First-principles data

formula; functional; valence-band offset (film minus the substrate) [eV]; conduction-band offset (film minus the substrate) [eV]
cubic CdS(110)/trigonal TiS2(0001) heterostructure; r2SCAN+rVV10 with HSE06 band edges; -0.411; 1.09